Simulation summary

the gas-phase reaction Rh(acac)(chd) + NH3 → Rh(NH2)(chd) + Hacac (acac: acetylacetonato, chd: 1,3-cyclohexadiene) was studied in ωB97M(2)//PBE0-D3(BJ) (remark: not checked against measurements), where its reaction enthalpy at 298 K equals 142.8 kJ mol⁻¹.
the gas-phase reaction Si2H6 + HF → SiH2(SiH3)F + H2 was studied in r2SCAN-D4//PBE0-D3(BJ), where its reaction enthalpy at 298 K equals -107.5 kJ mol⁻¹.
the gas-phase reaction AlBr3 + H2S → AlBr2(SH) + HBr was studied in ωB97M-V//PBE0-D3(BJ) (remark: not checked against measurements), where its reaction enthalpy at 298 K equals 40.5 kJ mol⁻¹, its reaction Gibbs energy, Δ_rG, at T = 298 K and p = 1 bar equals 38 kJ mol⁻¹, its reaction Gibbs energy, Δ_rG, at T = 500 K and p = 1 bar equals 36 kJ mol⁻¹ and its reaction Gibbs energy, Δ_rG, at T = 700 K and p = 1 bar equals 34 kJ mol⁻¹.
Within r2SCAN-D4//ωB97X-D3(BJ), the gas-phase reaction AlH(CH3)2 + CH3OH → AlH(CH3O)(CH3) + CH4 is found to have an enthalpy of reaction at 298 K of -149.3 kJ mol⁻¹.
the gas-phase reaction ZnH(iPr) → ZnH2 + propene was studied in PBE0-D3(BJ) (remark: not checked against measurements), where its reaction enthalpy at 298 K equals 93.9 kJ mol⁻¹ and its reaction entropy ΔS_r (298 K, 1 bar) equals 138 J/(mol K).
Within PW6B95-D3(BJ)//ωB97X-D3(BJ), the gas-phase reaction RuCp2 + Si(NH2)4 → Ru(NHSi(NH2)3)Cp + CpH (second reactant: a molecular model of an amino group; surface modeled: silicon nitride) (remark: not checked against measurements; the new group bends back onto the metal, which a surface may not allow) is found to have an enthalpy of reaction at 298 K of 207.9 kJ mol⁻¹.
Within ωB97M-V//PBE0-D3(BJ), the gas-phase reaction WF6 + NH3 → WF5(NH2) + HF (remark: not checked against measurements) is found to have a reaction enthalpy at 298 K of 45.4 kJ mol⁻¹, a reaction Gibbs energy, Δ_rG, at T = 298 K and p = 1 bar of 41 kJ mol⁻¹, a reaction Gibbs energy, Δ_rG, at T = 500 K and p = 1 bar of 38 kJ mol⁻¹ and a reaction Gibbs energy, Δ_rG, at T = 700 K and p = 1 bar of 35 kJ mol⁻¹.
the gas-phase reaction WO2HI → WO2 + HI was studied in ωB97M-V//PBE0-D3(BJ) (remark: not checked against measurements; spin-contaminated), where its reaction enthalpy at 298 K equals 360.1 kJ mol⁻¹, its reaction Gibbs energy, Δ_rG, at T = 298 K and p = 1 bar equals 319 kJ mol⁻¹, its reaction Gibbs energy, Δ_rG, at T = 500 K and p = 1 bar equals 290 kJ mol⁻¹ and its reaction Gibbs energy, Δ_rG, at T = 700 K and p = 1 bar equals 263 kJ mol⁻¹.